linear response in PBEsol, with spin-orbit coupling predicts that Bi$_2$ReZr$_6$ in No. 189 has an EPC constant λ calculated with SOC of 0.88.

linear response in PBEsol, with spin-orbit coupling predicts that AuLaTl$_2$ in No. 139 has an EPC constant λ calculated with SOC of 1.21.

linear response in PBEsol, with spin-orbit coupling gives A15 SnTa$_3$ an EPC constant λ calculated with SOC of 2.13.

linear response in PBEsol, with spin-orbit coupling gives Ta2WRu in Fm-3m an EPC constant λ calculated with SOC of 0.12.